Computed values

## an O vacancy in amorphous Ga-Zn oxide (Ga:Zn = 1:5)
HSE06 results
remark: a learned potential made the glass; not checked against measurements
σ(Em) for long-range migration from the deepest site, over samples, q = +2: 0.12 eV

## interstitial H in amorphous In-Sn-Zn oxide (In:Sn:Zn = 1:1:1)
HISS results
remark: a learned potential made the glass; the activation energy is too high, to judge by measurements on In-Ga-Zn oxides
σ(Em) for long-range migration from the deepest site, over samples, q = +1: 0.26 eV

## oxygen vacancy in amorphous In–Zn–O (In:Zn = 1:2)
HSE06 results
remark: a learned potential made the glass; not checked against measurements
σ(Em) for long-range migration from the deepest site, over samples, q = +2: 0.16 eV

## oxygen vacancy in amorphous In–Zn–O (In:Zn = 1:1)
r2SCAN results
remark: a learned potential made the glass; not checked against measurements
σ(Em) for long-range migration from the deepest site, over samples, q = +2: 0.15 eV